First-principles data

formula  symmetry  functional  bulk modulus B [GPa]
Ru-Rh-Pt compound RuRh2Pt  I4/mmm, #139  MACE-MPA-0 (machine-learned potential)  297
Nb-Cu-Zn compound NbCu2Zn3  P4/mmm, #123  DFT (PBEsol)  147